First-principles data

formula, symmetry, functional, remark, ΔE_mix vs. Cmc21 Ag2GeS2Se and Cmc21 Ag2GeS2Te [meV/atom]
ordered Ag2GeS2Te0.5Se0.5, Cm, CAM-B3LYP, doubtful: it includes the strain energy of another functional's geometry, 3.977